DFT-HSE06 predicts that the (100) surface of Li2SrAsH [Cmcm] (8.4 Å film) has an E_vac − E_VBM of 4.08 eV.

r2SCAN+D3(BJ) gives the (010) surface of ZnCdS₂ [Pmc2₁, No. 26] (film 6.9 angstroms in thickness) an E_vac − E_VBM of 6.10 eV.

DFT-HSE06 predicts that the (11-20) surface of Hg3Zn2Te5 [R3m] (4.5 Å film) has an E_vac − E_VBM of 5.64 eV.

DFT (LDA) predicts that the (010) surface of TlNa₂As [P2₁/m, No. 11] (film 4.5 angstroms in thickness) has an E_vac − E_VBM of 2.55 eV.

DFT-HSE06 predicts that the (010) surface of LuO2 [C2/m] (3.6 Å film) has an E_vac − E_VBM of 5.80 eV.

DFT-PBEsol predicts that the (100) surface of Cs3H2F [I4/mmm] (6.5 Å film) has an E_vac − E_VBM of 2.66 eV.

HISS gives the (100) surface of ZnLiNaO₂ [C2/m, No. 12] (film 5.3 angstroms in thickness) an E_vac − E_VBM of 5.40 eV.

HISS gives the (100) surface of MnBiS2Br [C2/m] (12.5 Å film) (remark: not the ground state) an E_vac − E_VBM of 5.47 eV.

GAM predicts that the (110) surface of HgMnK₂Cl₆ [P1̄, No. 2] (film 3.6 angstroms in thickness) (remark: not the ground state) has an E_vac − E_VBM of 5.34 eV.

rev-vdW-DF2 predicts that the (100) surface of Ga₃In₂As₂Sb₃ [Imm2, No. 44] (film 4.3 angstroms in thickness) has an E_vac − E_VBM of 4.66 eV.

DFT-PBEsol predicts that the (100) surface of BiCaLi [Pnma, No. 62] (film 11.5 angstroms in thickness) has an E_vac − E_VBM of 3.39 eV.

DFT-PBEsol gives the (001) surface of MgK₂H₄ [I4/mmm, No. 139] (film 13.4 angstroms in thickness) an E_vac − E_VBM of 3.64 eV.

HISS gives the (110) surface of antifluorite Mg2Ge [Fm-3m] (11.2 Å film) an E_vac − E_VBM of 4.25 eV.

DFT (LDA) gives a 2D slab of platinum(IV) sulfide [R3̄m, No. 166] (2-layer) an E_vac − E_VBM of 6.15 eV.

r2SCAN+D4 gives a 2D slab of CuS₂C₂O₆F₆ [P1̄, No. 2] (1-layer-thick film) an E_vac − E_VBM of 6.89 eV.

DFT (LDA) gives the (112̄0) surface of PtRbCsC₂ [P3m1, No. 156] (film 11.0 angstroms in thickness) an E_vac − E_VBM of 2.32 eV.